DFT results

intermetallic CuAgCd10 [P4/mmm], superlattice with 1/1 periodicity by LDA (remark: doubtful: it includes the strain energy of another functional's geometry) -> formation energy 0.1 eV per atom
NbMoIr2Co4 [C2], 2 + 2 superlattice by SevenNet-0 (machine-learned potential) -> formation energy -0.2 eV per atom